DFT results

| Formula | Symmetry | Case | Theory | Remark | Result |
|---|---|---|---|---|---|
| orthorhombic ZrAl | Cmcm | 0.2 at.% Al-rich | RPBE + transition-state theory with r²SCAN vibrations | the same calculation in r2SCAN missed its lab check on diffusion in compounds; a lower path may exist | Arrhenius activation energy at 300 °C of the net-transport (not tracer) diffusivity of Al (along b) 3.42 eV; log10 of the net-transport (not tracer) diffusivity of Al in cm²/s at 100 °C (along b) -47.0; log10 of the net-transport (not tracer) diffusivity of Al in cm²/s at 300 °C (along b) -30.9; log10 of the net-transport (not tracer) diffusivity of Al in cm²/s at 400 °C (along b) -26.4 |
| bare cobalt(0001) | - | reaction C2H3O2* → CH3* + CO2 at a full inhibitor layer of acetic acid (bound by AcOH → C2H3O2* + ½ H2; 6.8 per nm²), cell footprint 1.47 nm² | transition-state theory on rev-vdW-DF2//r²SCAN+rVV10 | r2SCAN+rVV10 missed its lab check on layers' densities and losses; other bonds change too; with estimated vibrations | Arrhenius activation energy of the forward reaction (250 °C) 2.15 eV; log10 of the rate constant of the forward reaction in s⁻¹ (250 °C) -7.4; log10 of the reverse rate constant in s⁻¹ (250 °C) 5.7 |